Computed values

Calculations on an O atom (bonded to 4 Zn at 1.97 to 2.08 Å) in amorphous In-Ga-Zn oxide (In:Ga:Zn = 1:1:4) (defect-free, quenched sample 1) with HSE06 on r2SCAN geometries (remark: such values missed their lab check; a learned potential made the glass) yield a ¹⁷O QCC (C_Q) of -2.62 MHz.